Calculated properties

[r²SCAN with HSE06's shift] amorphous Si54C6N40 (at.%, mass density 2.548 g cm⁻³) (remark: a learned potential made the glass; this method failed a lab check: refractive index): refractive index at 633 nm = 2.715
[r²SCAN with HSE06's shift] amorphous As49Te40Se11 (remark: a learned potential made the glass): refractive index at 1550 nm = 4.267
[DFT-HSE06] amorphous Ga7Ge40Te32.9Se20.1 (remark: a learned potential made the glass): calculated gap without tail states = 1.50 eV
[r²SCAN with HSE06's shift] amorphous (Al2O3)0.312(B2O3)0.288(SiO2)0.4 (remark: a learned potential made the glass): calculated Tauc gap = 6.76 eV, refractive index at 633 nm = 1.526
[DFT-r2SCAN] amorphous Ge27Sb22Se51 (remark: a learned potential made the glass): static dielectric constant = 22.1
[r²SCAN with HSE06's shift] amorphous Ge45Si10As8Te37 (remark: a learned potential made the glass): refractive index at 1550 nm = 4.547
[DFT-r2SCAN] amorphous (HfO2)0.71(SiO2)0.24(ZrO2)0.05 (remark: a learned potential made the glass): static dielectric constant = 13.6
[DFT-r2SCAN] amorphous Ge10Sb20Te48Se22 (remark: a learned potential made the glass): static dielectric constant = 29.0
[r²SCAN with HSE06's shift] amorphous Ga11As50Te39 (remark: a learned potential made the glass): refractive index at 1550 nm = 4.183
[r²SCAN with HSE06's shift] amorphous Al46Ba20Mg19Si15 oxynitride with 16% N (remark: a learned potential made the glass): calculated Tauc gap = 4.60 eV, refractive index at 633 nm = 1.753
[DFT-r2SCAN] amorphous Ti59Al29Ta12 oxide (remark: a learned potential made the glass): static dielectric constant = 18.6
[DFT-r2SCAN] amorphous Ge33Te8Se59 (remark: a learned potential made the glass): static dielectric constant = 9.66